DFT results

Formula, Space group, System, Theory, Remark, Result, experiment
PbSnGeSi, "Pmm2, #25", "+3% (001) biaxial strain, out-of-plane dimension fixed", PW91, -, calculated band gap Eg 0.00 eV, -
HgCdSTe, "P3m1, #156", (0001) in-plane biaxial strain of -1%, SevenNet-l3i5 (machine-learned potential), -, minimum optical phonon frequency ω_min at the Γ point (imaginary modes negative) 24.79 cm^-1, -
HgFe12Mg16, "Cm, #8", -, DFT-PBE, -, largest on-site spin moment 2.290 μ_B, -
ordered W0.25Mo0.75, "P4/mmm, #123", (001) in-plane biaxial strain of -0.75%, DFT-PBEsol, -, density of electronic states g(E) within roughly 0.2 eV on either side of the Fermi level 0.560 states/eV per atom; average Fermi velocity 5.111 10⁵ m/s; E_strained − E_unstrained 3.144 meV/atom; average in-plane stress (σxx + σyy)/2 (tensile > 0) -4.278 GPa, -
Hf4Ni7Ge6, Im-3m, +1.6% uniaxial strain along [001], DFT (r2SCAN), -, density of electronic states g(E) within roughly 0.4 eV on either side of the Fermi level 0.721 states/eV per atom; E_strained − E_unstrained 1.675 meV/atom; longitudinal stress in uniaxial tension (+) or compression (−) 2.510 GPa, -
Mo5W, "P2/m, #10", [100] axis strained uniaxially by -1%, DFT-PBEsol, doubtful, E_strained − E_unstrained 1.485 meV/atom, -
c-boron phosphide, -, (111) in-plane biaxial strain of -1.5%, DFT-PBE, -, average high-frequency dielectric constant 9.151; zero-frequency electronic refractive index (directional average) 3.025; optical anisotropy Δn (ne − no) 0.031, "unstrained BP (F-43m): refractive index = 3.3 (at 496 nm, 298 K, Brewster angle); unstrained BP (zinc-blende, F-43m): electronic permittivity = 8.2"
MnBr2 (manganese(II) bromide), -, ultrathin sheet, DFT-PBEsol, -, minimum optical phonon frequency ω_min at the Γ point (imaginary modes negative) 87.14 cm^-1, -
Al2CoCu, "P4/mmm, #123", in the TiCoAl2 lattice, DFT-PBEsol, doubtful, spin polarization ratio near the Fermi energy -1.04 %; largest on-site spin moment 0.178 μ_B, -
GeS, P63/mmc, -, PET-OMat-S (machine-learned potential), doubtful: it includes the strain energy of another functional's geometry, ΔEf -0.14 eV per atom, "GeS (Pnma): formation enthalpy = -69 kJ/mol, or -0.358 eV/atom (298 K)"
TiTaSiGe, Pmmm, "+2% biaxial strain in the (001) plane, other dimensions held", DFT-PBE, -, density of electronic states g(E) within roughly 0.2 eV on either side of the Fermi level 0.507 states/eV per atom; E_strained − E_unstrained 11.26 meV/atom; average in-plane stress (σxx + σyy)/2 (tensile > 0) 5.506 GPa, -
WReS4, P-6m2, -, vdW-DF-cx, -, net magnetic moment μ 0.00 μ_B/atom, -